DFT results

bimolecular gas-phase abstraction step CH3 + IrCl3 → CH3Cl + IrCl2 by ωB97X-D3(BJ) → Hirshfeld charge of Ir in the first product 0.27 e, length of the newly formed C–Cl bond in the second product 1.77 Å, BO_Mayer(C–Cl) of the new bond in product 2 0.97, Hirshfeld charge on C in the second product -0.08 e
the gas-phase abstraction Ir(EtCp)(chd) + OH → Ir(cyclo[CH2CHCHCHCHCH])(EtCp) + H2O, chd: 1,3-cyclohexadiene by ωB97X-D3(BJ) → Hirshfeld charge of Ir in the first product 0.15 e, length of the newly formed O–H bond in the second product 0.96 Å, BO_Mayer(O–H) of the new bond in product 2 1.00, Hirshfeld charge on O in the second product -0.33 e